Calculated properties

According to r2SCAN, Ba2Pd4CuGa3 [P-4m2] has a Pd–Ga nearest-neighbor distance of 2.55 Å, a Pd–Cu nearest-neighbor distance of 2.60 Å and a Ba–Cu nearest-neighbor distance of 3.40 Å.

At the r2SCAN level, CsGaBP2O8(OH) [P2_1/c] shows a H–O nearest-neighbor distance of 0.96 Å, a B–O nearest-neighbor distance of 1.46 Å, a P–O nearest-neighbor distance of 1.51 Å, a Ga–O nearest-neighbor distance of 1.91 Å and a Cs–O nearest-neighbor distance of 3.08 Å.

According to r2SCAN+rVV10, C13H9N3O4Se [P-1] has a H–O nearest-neighbor distance of 1.02 Å, a C–H nearest-neighbor distance of 1.08 Å, a C–O nearest-neighbor distance of 1.22 Å, an O–N nearest-neighbor distance of 1.23 Å, a C–N nearest-neighbor distance of 1.33 Å and a distance between nearest carbon atoms of 1.37 Å.

At the r2SCAN level, Ti2Zn3Al3 [Pmmm] shows a Ti–Al nearest-neighbor distance of 2.74 Å, a distance between nearest zinc atoms of 2.74 Å and a Zn–Al nearest-neighbor distance of 2.75 Å.

At the r2SCAN+rVV10 level, SrAl2Po4 [Cccm] shows an Al–Po nearest-neighbor distance of 2.72 Å and a Sr–Po nearest-neighbor distance of 3.55 Å.

According to r2SCAN+rVV10, Y2Te5 [Cmcm] has a distance between nearest tellurium atoms of 3.08 Å and an Y–Te nearest-neighbor distance of 3.13 Å.

According to r2SCAN, Rb2Al2As2O7 [P-3m1] has an Al–O nearest-neighbor distance of 1.69 Å, an As–O nearest-neighbor distance of 1.78 Å and a Rb–O nearest-neighbor distance of 2.96 Å.

According to r2SCAN, Ir3PtAl4 [P4/mmm] has an Ir–Al nearest-neighbor distance of 2.59 Å and a Pt–Al nearest-neighbor distance of 2.69 Å.

According to r2SCAN, V2MoRh [Cmcm] has a V–Mo nearest-neighbor distance of 2.58 Å and a V–Rh nearest-neighbor distance of 2.59 Å.

At the r2SCAN level, Cs2AgPdO4 [Amm2] shows a Pd–O nearest-neighbor distance of 1.98 Å, an Ag–O nearest-neighbor distance of 1.99 Å and a Cs–O nearest-neighbor distance of 2.97 Å.

At the r2SCAN+rVV10 level, C16H22La2O14P4 [P-1] shows a H–O nearest-neighbor distance of 0.97 Å, a H–C nearest-neighbor distance of 1.08 Å, a distance between nearest carbon atoms of 1.39 Å, a P–O nearest-neighbor distance of 1.51 Å and a La–O nearest-neighbor distance of 2.35 Å.

According to r2SCAN+rVV10, TlPuSe2 [R-3m] has a Pu–Se nearest-neighbor distance of 2.93 Å and a Tl–Se nearest-neighbor distance of 3.31 Å.

According to r2SCAN+U+rVV10, LiMnIn2Br5 [Cmc2_1] has a Li–Br nearest-neighbor distance of 2.45 Å, a Mn–Br nearest-neighbor distance of 2.68 Å and an In–Br nearest-neighbor distance of 3.11 Å.

According to r2SCAN, Ti2Co2Pt2ZnAl [P-4m2] has a Pt–Al nearest-neighbor distance of 2.60 Å, a Ti–Pt nearest-neighbor distance of 2.60 Å, a Co–Zn nearest-neighbor distance of 2.62 Å and a Ti–Co nearest-neighbor distance of 2.62 Å.

According to r2SCAN+rVV10, La6NSe3S2 [C2/m] has a La–N nearest-neighbor distance of 2.68 Å, a La–S nearest-neighbor distance of 2.89 Å and a La–Se nearest-neighbor distance of 3.02 Å.

At the r2SCAN+rVV10 level, CsTlCu2Se2 [Cmcm] shows a Cu–Se nearest-neighbor distance of 2.26 Å, a Tl–Cu nearest-neighbor distance of 3.07 Å and a Cs–Se nearest-neighbor distance of 3.66 Å.

According to r2SCAN, MgAlF5 [C2/c] has an Al–F nearest-neighbor distance of 1.77 Å and a Mg–F nearest-neighbor distance of 1.91 Å.

At the r2SCAN level, CsKTeO3 [P-3m1] shows a Te–O nearest-neighbor distance of 1.86 Å, a K–O nearest-neighbor distance of 2.73 Å and a Cs–O nearest-neighbor distance of 3.29 Å.

According to r2SCAN, NiPt6Al2 [Fmmm] has a Pt–Al nearest-neighbor distance of 2.56 Å and a Ni–Pt nearest-neighbor distance of 2.61 Å.

At the r2SCAN level, FePt8Zn2 [C2/m] shows a Pt–Zn nearest-neighbor distance of 2.65 Å and a Fe–Pt nearest-neighbor distance of 2.68 Å.

According to r2SCAN, V4CrRu3 [Pmmm] has a V–Cr nearest-neighbor distance of 2.52 Å and a V–Ru nearest-neighbor distance of 2.56 Å.

At the r2SCAN+rVV10 level, AgTe4Se7 [Cm] shows an Ag–Se nearest-neighbor distance of 2.61 Å and a Te–Se nearest-neighbor distance of 2.72 Å.

According to r2SCAN+rVV10, CuGa2Se3I [Cm] has a Cu–Se nearest-neighbor distance of 2.38 Å, a Ga–Se nearest-neighbor distance of 2.40 Å and a Ga–I nearest-neighbor distance of 2.55 Å.

At the r2SCAN+U level, CeIn2GaBr6 [P2_1/c] shows a Ce–Br nearest-neighbor distance of 2.92 Å, a Ga–Br nearest-neighbor distance of 3.11 Å and an In–Br nearest-neighbor distance of 3.18 Å.